At the harmonic transition-state theory on rev-vdW-DF2 level, O-precovered Ru(10-15) (8.9 × 10¹⁴ O cm⁻²): O2* → 2 O* (1.35 nm² cell) (remark: this method missed its lab check on clean surfaces' barriers; the layer rearranges into a higher form than its reference, and a lower one may exist; the search may have missed a lower arrangement of the layer; any barrier to entering the layer is left out) shows a log10 of the reaction probability per collision from the gas (300 °C, if the layer doesn't block it) of 0.0.
According to harmonic transition-state theory on RPBE//rev-vdW-DF2, the reaction CH3OH* → CH3* + OH* on Mo(110) precovered with 10.7 F per nm² (1.12 nm² cell) (remark: the layer has a lower arrangement that the search missed; counts from the reactant's rearranged layer; the top may be too high, as its layer is in a higher form than the reactant's; any barrier to entering the layer is left out) has a log10 of the reaction probability per collision from the gas (300 °C, if the layer doesn't block it) of -13.4.